Computed values

| crystal | symmetry | case | functional | remark | result |
|---|---|---|---|---|---|
| Mg2V3S5 | P-6m2 | - | r2SCAN | - | bulk modulus B0 92 GPa |
| VCr3Ni3 | Pm | no spin | r2SCAN | - | mean atomic volume 11.1 Å^3/atom |
| BaSrYCu4O8 | Amm2 | - | r2SCAN | - | crystallographic density Dx 5.90 g/cc; E_compound − E_competing phases 12 meV per atom; cohesive energy (E_coh) 4.98 eV/atom; D(EF) 0.16 per eV per atom |
| Ni₃Pd₁₃Te₂ | C2/m, No. 12 | double counting: fixed, bands: r2scan, kelvin: 600 | r²SCAN+DMFT at 600 K with a fixed double counting, paramagnetic | - | band gap of the paramagnetic state from DMFT 0.0 eV; largest persistent on-site moment along one axis in the paramagnetic DMFT solution 0.69 μB; maximum DMFT instantaneous local moment √⟨m_z²⟩ 1.07 μB |
| HgReCl6 | P-31c | - | HSE06 | - | computed Eg^dir 2.56 eV |
| SrHfS4 | P21 | - | r²SCAN+rVV10 | - | G-modulus 34 GPa; Young's modulus of elasticity 88 GPa |
| HfTi₄N(111) surface | C2/c, No. 15 | - | r2SCAN | - | specific surface energy 2.24 J/m^2 |
| Li₃FeN₂ | Pmma, No. 51 | - | r2SCAN | - | mean atomic volume 8.9 Å^3/atom |
| Cu₁₂Fe₁₇OsO₄₀ | C2/m, No. 12 | - | r2SCAN | - | mean atomic volume 10.6 Å^3/atom |
| Ca2FeRhO6 | P21/c | - | r²SCAN+U | - | net magnetic moment μ 0.00 μ_B/atom |
| MgBeS2 | Pna21 | - | r²SCANh | - | computed Eg^dir 5.40 eV; crystallographic density Dx 2.23 g/cc; E_compound − E_competing phases 56 meV per atom |
| MnCo₂ZnAl₄ | R3̄m, No. 166 | - | r2SCAN | - | bulk modulus B0 139 GPa |
| SrCo₂NbN₃ | P4/nmm, No. 129 | - | r2SCAN | the magnetic order is undecided | largest atom-resolved magnetic moment 2.06 μB; μ_0M_s 0.27 T; absolute spin polarisation at the Fermi level 41 %; E(lowest non-FM order) − E(FM) 0.0 meV per magnetic atom |
| Ru₃AlSb₄ | Cmc2₁, No. 36 | - | r²SCAN+rVV10 | - | net magnetic moment μ 0.00 μ_B/atom |
| CoGa₂VTe₆ | P2₁/m, No. 11 | - | r²SCAN+rVV10 | - | largest atom-resolved magnetic moment 2.35 μB; μ_0M_s 0.00 T; absolute spin polarisation at the Fermi level 0.00 %; E(lowest non-FM order) − E(FM) -27 meV per magnetic atom |
| Li3NbTe4 | P-43m | (100) surface | r2SCAN | - | ionization potential 4.59 eV |
| VRe | Pm3̄m, No. 221 | - | the RPA on formation and cohesion (on r²SCAN's orbitals) | - | formation energy from exact exchange plus RPA correlation (EXX+RPA) -0.40 eV/atom |
| Cu3Zn2O5 | P1 | - | r2SCAN | - | formation energy from the elements -1.07 eV/atom |
| Co₂RhPd₂ | I4/mmm, No. 139 | - | r2SCAN | - | formation energy from the elements 0.00 eV/atom |
| PtInSi | P4/nmm, No. 129 | - | r2SCAN | - | crystallographic density Dx 10.05 g/cc; cohesive energy (E_coh) 4.78 eV/atom; D(EF) 0.298 per eV per atom |
| Cs₂Ag₄CdFe₆F₂₆ | R3̄m, No. 166 | - | r²SCAN, by a search for non-collinear orders | - | total magnetic moment allowing for noncollinear order 0.00 μB per formula unit |
| OsSbSe | P2₁/c, No. 14 | - | DD-r²SCANH with spin-orbit coupling | - | computed energy gap 1.43 eV |
| Sr₂AuGaS₄ | Pmm2, No. 25 | non-spin-polarized | r2SCAN | - | crystallographic density Dx 4.49 g/cc; cohesive energy (E_coh) 4.20 eV/atom |
| Li₃MnAl₂NbO₇ | Pca2₁, No. 29 | - | r²SCAN+U | - | crystallographic density Dx 4.40 g/cc; E_compound − E_competing phases 49 meV per atom |
| Cu₂VO₃ | C2/m, No. 12 | - | r²SCAN+U | - | net magnetic moment μ 0.17 μ_B/atom |
| MgGaAlSnAs₄ | I4̄, No. 82 | - | HSE06 | - | computed energy gap 1.36 eV |
| Ag₂TaSbO₆ | Imma, No. 74 | - | r²SCAN+rVV10 | - | mean atomic volume 13.8 Å^3/atom |
| W₃Al(211) surface | Pm3̄n, No. 223 | - | r2SCAN | - | specific surface energy 3.17 J/m^2 |
| Mn2GaAl(AsO4)4 | P-1 | - | HSE06 | - | mean atomic volume 11.6 Å^3/atom |
| PBrO₄ | I4̄, No. 82 | - | diffusion Monte Carlo on cohesion (with LDA's fixed nodes, against r²SCAN) | - | ΔE_coh (DMC − DFT) -0.17 eV/atom |
| cubic Ti₂C(100) surface | - | - | r2SCAN | - | work function Φ 3.80 eV |
| BiNiO₂F | Cc, No. 9 | - | HSE06 | - | computed energy gap 3.42 eV |